Bi₂In₂Te₅ (space group P3̄m1, no. 164), substitutional Sn impurity at the In site, 1 in every 8 substituted; HSE06+D3(BJ) (remark: doubtful); density of states within about 0.4 eV of the Fermi energy: 0.296 states/eV per atom
YAP (AlYO₃), (001) facet, d_slab = 7.7 Å; DFT (r2SCAN); EA: 2.45 eV
SnNaF₂Cl (space group P2₁/m, no. 11); DFT-PBEsol; unit-cell parameter a: 6.193 angstrom; b: 3.966 angstrom; c: 7.888 angstrom; density: 3.758 g cm⁻³; average nearest-neighbor distance: 2.311 angstrom; β angle of the conventional unit cell: 101.1 deg
LaSAt (space group R-3m), As substituting for S, 1 in 8; optB88-vdW; total magnetization of the cell: 1 Bohr magnetons; largest single-site spin moment (m_max): 0.258 Bohr magnetons
Cd₅MgS₂Se₄ (space group R3, no. 146); hybrid DFT (HSE06); theoretical maximum gap around the Fermi energy: 2.043 eV; theoretical energy of the lowest unoccupied state relative to the highest occupied state: 2.043 eV
ordered Al₀.₅Ga₁.₅Se₃ (space group Cm, no. 8); DFT (r2SCAN); mean atomic volume: 28.0 Å³ per atom
GaAgP₂S₆ (space group C2, no. 5), 2D sheet, 2L; HSE06+D3; theoretical lowest direct band-gap energy E_dir: 2.610 eV
Zn₆CdO₇ (space group C2, no. 5), substitutional N impurity at the O site (site 1 of 4), 7.14% N doping; HISS; theoretical maximum gap around the Fermi energy: 2.414 eV; theoretical energy of the lowest unoccupied state relative to the highest occupied state: 2.414 eV; total magnetization of the cell: 1 Bohr magnetons; largest single-site spin moment (m_max): 0.649 Bohr magnetons
stannite SnCoCu₂S₄; vdW-DF-cx; largest single-site spin moment (m_max): 2.030 Bohr magnetons
R-Nb₂O₅, substitutional Si impurity at the O site (next to 2 Nb), 1 in every 30 substituted; DFT-PBEsol (remark: doubtful); total magnetization of the cell: 0.147 Bohr magnetons; largest single-site spin moment (m_max): 0.052 Bohr magnetons
In₂Ag₆Ni₃ (space group C2/m, no. 12); DFT-PBEsol; mean atomic volume: 15.5 Å³ per atom
Bi₂PdY₆(101̄0) surface (space group P6̄2m, no. 189), d_slab = 14.5 Å; DFT (r2SCAN); E_vac − EF: 3.02 eV
LiN₃(112̄0) surface (space group R3̄m, no. 166), d_slab = 4.9 Å; DFT-PBEsol; theoretical lowest direct band-gap energy E_dir: 3.643 eV
Ga₂Ir₂Ta₂Zr (space group R3̄m, no. 166), neutral Ir on the Ta site, simulation box of 28 atoms; vdW-DF-C09; density of states within about 0.4 eV of the Fermi energy: 0.473 states/eV per atom
GaInSc₃N₅ (space group Imm2, no. 44); DFT-PBEsol; electron band mass: 0.30 m₀
RuLiO₃ (space group R3̄c, no. 167), substitutional Na impurity at the Li site, 1 in every 8 substituted; r2SCAN-L (remark: doubtful: a missing or small moment may come from starting with too little spin, or none); density of states within about 0.4 eV of the Fermi energy: 0.645 states/eV per atom
Cr₄TaSc (space group F4̄3m, no. 216), substitutional Ti impurity at the Sc site, 1 in every 4 substituted; DFT-PBEsol; substitution energy: -0.67 eV
ordered Mg₂Si₀.₂₅Sn₀.₇₅(111) surface (space group Pm3̄m, no. 221), d_slab = 3.8 Å; DFT-PBEsol; surface energy σ: 0.60 J m⁻²
Ga2PAs (space group P4/mmm); DFT-PBEsol; mean atomic volume: 17.6 Å³ per atom
ordered Mg₀.₇₅Hg₀.₂₅Se (space group P4̄3m, no. 215); hybrid DFT (HSE06); mean atomic volume: 27.0 Å³ per atom
Ga₇CuBa₂ (space group P4mm, no. 99); WC (remark: doubtful); density of states within about 0.4 eV of the Fermi energy: 0.349 states/eV per atom
In₇As₃Sb₄ (space group Cm, no. 8), neutral In-site vacancy (site 6 of 7), simulation box of 42 atoms; hybrid DFT (HSE06) (remark: doubtful: the moment doesn't fit the electron count, so bands are partly filled on this k-mesh); theoretical energy of the lowest unoccupied state relative to the highest occupied state: 0.000 eV; total magnetization of the cell: 1.499 Bohr magnetons; largest single-site spin moment (m_max): 0.123 Bohr magnetons
AgAu₃ (space group Pmm2, no. 25); DFT (r2SCAN); density of states within about 0.4 eV of the Fermi energy: 0.256 states/eV per atom
Mg4Zr2AgAu3Ga4 (space group Pm); DFT-PBEsol; density of states within about 0.4 eV of the Fermi energy: 0.414 states/eV per atom; mixing energy relative to Mg₂ZrAu₂Ga₂ and Mg₂ZrAg₂Ga₂ in the R3̄m structure: 0.860 meV per atom
In4P2AsSb (space group P-4m2), neutral As-on-P antisite, 32-atom cell; hybrid DFT (HSE06); theoretical maximum gap around the Fermi energy: 0.493 eV; theoretical energy of the lowest unoccupied state relative to the highest occupied state: 0.493 eV
PtFeHf₂Sb₂(110) surface (space group I4̄2d, no. 122), d_slab = 8.8 Å; DFT-PBEsol; average nearest-neighbor distance: 2.553 angstrom; slab thickness between the outermost nuclei: 7.063 angstrom; shortest nearest-neighbor distance: 2.435 angstrom
Y4GeBiSe2 (space group P2/m), Pb substituting for Bi, 1 in 4; vdW-DF3-opt2; density of states within about 0.4 eV of the Fermi energy: 0.270 states/eV per atom
AlCo₂Ti(100) surface (space group Imm2, no. 44), d_slab = 6.2 Å; DFT-PBEsol; density of states within about 0.2 eV of the Fermi energy: 1.101 states/eV per atom; spin polarisation in the vicinity of the Fermi level: -38.35 %; largest single-site spin moment (m_max): 0.965 Bohr magnetons
PbO (space group I4/m, no. 87), substitutional Bi impurity at the Pb site, 1 in every 12 substituted; DFT (r2SCAN) (remark: doubtful: it includes the strain energy of another functional's geometry); substitution energy: 1.15 eV
In7AlP4As4 (space group Pm); PET-MAD-S 1.6 (machine-learned potential); incompressibility: 62 GPa
RaO, slab cut parallel to the (112̄0) plane, thickness ≈ 12 Å; hybrid DFT (HSE06); valence band maximum below the vacuum level: 2.57 eV
cubic AlNaCs₂F₆(110) surface, d_slab = 6.1 Å; hybrid DFT (HSE06); valence band maximum below the vacuum level: 8.26 eV